Simulation summary

| Compound | Symmetry | Method | Result |
|---|---|---|---|
| CsPdTe | C2/m | r²SCAN+rVV10 | Pd 4d partial density of states at the Fermi level per eV per Pd atom 0.35; Te 5s partial density of states at the Fermi level per eV per Te atom 0.014; Te 5p partial density of states at the Fermi level per eV per Te atom 0.48 |
| hafnium ruthenium boride HfRuB4 | Cmmm | r2SCAN | Hf 5d partial density of states at the Fermi level per eV per Hf atom 0.30; Ru 4d partial density of states at the Fermi level per eV per Ru atom 0.59; B 2p partial density of states at the Fermi level per eV per B atom 0.11 |
| Ca3Pd4Sn4 | Immm | r2SCAN | Ca 3d partial density of states at the Fermi level per eV per Ca atom 0.33; Pd 4d partial density of states at the Fermi level per eV per Pd atom 0.27; Sn 5s partial density of states at the Fermi level per eV per Sn atom 0.035; Sn 5p partial density of states at the Fermi level per eV per Sn atom 0.62 |
| intermetallic Sr2MgZn2 | Immm | r2SCAN | Sr 4d partial density of states at the Fermi level per eV per Sr atom 0.65; Zn 3d partial density of states at the Fermi level per eV per Zn atom 0.004 |
| intermetallic BaMg2InSn | P4/nmm | r2SCAN | Ba 5d partial density of states at the Fermi level per eV per Ba atom 0.34; In 5s partial density of states at the Fermi level per eV per In atom 0.056; In 5p partial density of states at the Fermi level per eV per In atom 0.57; Sn 5s partial density of states at the Fermi level per eV per Sn atom 0.009; Sn 5p partial density of states at the Fermi level per eV per Sn atom 0.47 |
| NiAsS | P213 | r2SCAN | Ni 3d partial density of states at the Fermi level per eV per Ni atom 0.80; As 4s partial density of states at the Fermi level per eV per As atom 0.088; As 4p partial density of states at the Fermi level per eV per As atom 0.24; S 3p partial density of states at the Fermi level per eV per S atom 0.31 |
| intermetallic Ni4Cu | Immm | r2SCAN | Ni 3d partial density of states at the Fermi level per eV per Ni atom 1.05; Cu 3d partial density of states at the Fermi level per eV per Cu atom 0.27 |
| Ti3Ni4Al | P4/mmm | r2SCAN | Ti 3d partial density of states at the Fermi level per eV per Ti atom 1.39; Ni 3d partial density of states at the Fermi level per eV per Ni atom 0.68; Al 3p partial density of states at the Fermi level per eV per Al atom 0.33 |
| intermetallic Y2Cu5Ga3 | Ibam | r2SCAN | Y 4d partial density of states at the Fermi level per eV per Y atom 0.87; Cu 3d partial density of states at the Fermi level per eV per Cu atom 0.13; Ga 4s partial density of states at the Fermi level per eV per Ga atom 0.046; Ga 4p partial density of states at the Fermi level per eV per Ga atom 0.57 |
| Au | - | r2SCAN | Au 5d partial density of states at the Fermi level per eV per Au atom 0.085 |
| Mg4In5Bi2 | P-1 | r2SCAN | In 5s partial density of states at the Fermi level per eV per In atom 0.10; In 5p partial density of states at the Fermi level per eV per In atom 0.41; Bi 6s partial density of states at the Fermi level per eV per Bi atom 0.033; Bi 6p partial density of states at the Fermi level per eV per Bi atom 0.45 |
| intermetallic Ca2Ni3IrSn4 | P-4m2 | r2SCAN | Ca 3d partial density of states at the Fermi level per eV per Ca atom 0.32; Ni 3d partial density of states at the Fermi level per eV per Ni atom 0.44; Ir 5d partial density of states at the Fermi level per eV per Ir atom 0.51; Sn 5s partial density of states at the Fermi level per eV per Sn atom 0.033; Sn 5p partial density of states at the Fermi level per eV per Sn atom 0.36 |
| Cr2MnSnN | P4/mmm | r2SCAN | Cr 3d partial density of states at the Fermi level per eV per Cr atom 0.50; Mn 3d partial density of states at the Fermi level per eV per Mn atom 0.39; Sn 5s partial density of states at the Fermi level per eV per Sn atom 0.077; Sn 5p partial density of states at the Fermi level per eV per Sn atom 0.36; N 2p partial density of states at the Fermi level per eV per N atom 0.053 |
| intermetallic BaY2Ga6 | P6/mmm | r2SCAN | Ba 5d partial density of states at the Fermi level per eV per Ba atom 0.66; Y 4d partial density of states at the Fermi level per eV per Y atom 0.89; Ga 4s partial density of states at the Fermi level per eV per Ga atom 0.015; Ga 4p partial density of states at the Fermi level per eV per Ga atom 0.26 |
| intermetallic Y2PtAg | Pmc21 | r2SCAN | Y 4d partial density of states at the Fermi level per eV per Y atom 0.80; Pt 5d partial density of states at the Fermi level per eV per Pt atom 0.11; Ag 4d partial density of states at the Fermi level per eV per Ag atom 0.034 |
| magnesium platinum boride MgPt6B3 | Cm | r2SCAN | Pt 5d partial density of states at the Fermi level per eV per Pt atom 0.19; B 2p partial density of states at the Fermi level per eV per B atom 0.23 |
| intermetallic Ba5Sr2Mg | Pmc21 | r2SCAN | Ba 5d partial density of states at the Fermi level per eV per Ba atom 0.90; Sr 4d partial density of states at the Fermi level per eV per Sr atom 0.69 |
| intermetallic ScCrIr4Ga2 | P4/mmm | r2SCAN | Sc 3d partial density of states at the Fermi level per eV per Sc atom 0.13; Cr 3d partial density of states at the Fermi level per eV per Cr atom 0.44; Ir 5d partial density of states at the Fermi level per eV per Ir atom 0.41; Ga 4s partial density of states at the Fermi level per eV per Ga atom 0.012; Ga 4p partial density of states at the Fermi level per eV per Ga atom 0.11 |
| Ag3Br4 | I41/amd | r²SCAN+rVV10 | Ag 4d partial density of states at the Fermi level per eV per Ag atom 0.59; Br 4p partial density of states at the Fermi level per eV per Br atom 0.81 |
| intermetallic Ca2Au | C2/m | r2SCAN | Ca 3d partial density of states at the Fermi level per eV per Ca atom 0.56; Au 5d partial density of states at the Fermi level per eV per Au atom 0.032 |
| strontium zirconium nickel arsenide SrZrNi2As2 | P63/mmc | r2SCAN | Sr 4d partial density of states at the Fermi level per eV per Sr atom 0.23; Zr 4d partial density of states at the Fermi level per eV per Zr atom 0.71; Ni 3d partial density of states at the Fermi level per eV per Ni atom 0.32; As 4s partial density of states at the Fermi level per eV per As atom 0.007; As 4p partial density of states at the Fermi level per eV per As atom 0.13 |
| intermetallic Rh3Zn | C2/m | r2SCAN | Rh 4d partial density of states at the Fermi level per eV per Rh atom 1.22; Zn 3d partial density of states at the Fermi level per eV per Zn atom 0.029 |
| Sc4SiS2 | Cmcm | r2SCAN | Sc 3d partial density of states at the Fermi level per eV per Sc atom 0.97; Si 3p partial density of states at the Fermi level per eV per Si atom 0.10; S 3p partial density of states at the Fermi level per eV per S atom 0.056 |
| GaGe2Si | I-42d | r2SCAN | Ga 4s partial density of states at the Fermi level per eV per Ga atom 0.014; Ga 4p partial density of states at the Fermi level per eV per Ga atom 0.51; Ge 4s partial density of states at the Fermi level per eV per Ge atom 0.015; Ge 4p partial density of states at the Fermi level per eV per Ge atom 0.59; Si 3p partial density of states at the Fermi level per eV per Si atom 0.24 |
| calcium palladium silicide CaPd2Si | Pnma | r2SCAN | Ca 3d partial density of states at the Fermi level per eV per Ca atom 0.25; Pd 4d partial density of states at the Fermi level per eV per Pd atom 0.20; Si 3p partial density of states at the Fermi level per eV per Si atom 0.52 |
| Y6MgAl5 | Cmmm | r2SCAN | Y 4d partial density of states at the Fermi level per eV per Y atom 0.53; Al 3p partial density of states at the Fermi level per eV per Al atom 0.14 |
| nickel platinum chromium oxide NiPtCrO6 | P-31c | r²SCAN+U | Ni 3d partial density of states at the Fermi level per eV per Ni atom 0.22; Pt 5d partial density of states at the Fermi level per eV per Pt atom 0.31; Cr 3d partial density of states at the Fermi level per eV per Cr atom 0.62; O 2p partial density of states at the Fermi level per eV per O atom 0.29 |
| rubidium thallium fluoride RbTl4F12 | Im-3m | r2SCAN | Tl 6s partial density of states at the Fermi level per eV per Tl atom 0.17; Tl 6p partial density of states at the Fermi level per eV per Tl atom 0.018; F 2p partial density of states at the Fermi level per eV per F atom 0.021 |
| intermetallic CaLa2Ga | Cmcm | r2SCAN | Ca 3d partial density of states at the Fermi level per eV per Ca atom 0.43; La 5d partial density of states at the Fermi level per eV per La atom 0.94; La 4f partial density of states at the Fermi level per eV per La atom 0.099; Ga 4s partial density of states at the Fermi level per eV per Ga atom 0.029; Ga 4p partial density of states at the Fermi level per eV per Ga atom 0.51 |
| cobalt germanide Co2Ge | P4/nmm | r2SCAN | Co 3d partial density of states at the Fermi level per eV per Co atom 0.85; Ge 4s partial density of states at the Fermi level per eV per Ge atom 0.042; Ge 4p partial density of states at the Fermi level per eV per Ge atom 0.27 |
| samarium platinum phosphide Sm2Pt6P3 | I41/amd | r2SCAN | Sm 5d partial density of states at the Fermi level per eV per Sm atom 0.44; Pt 5d partial density of states at the Fermi level per eV per Pt atom 0.44; P 3p partial density of states at the Fermi level per eV per P atom 0.29 |
| palladium bismuth selenide Pd8Bi4Se | Pmm2 | r2SCAN | Pd 4d partial density of states at the Fermi level per eV per Pd atom 0.48; Bi 6s partial density of states at the Fermi level per eV per Bi atom 0.079; Bi 6p partial density of states at the Fermi level per eV per Bi atom 0.56; Se 4p partial density of states at the Fermi level per eV per Se atom 1.12 |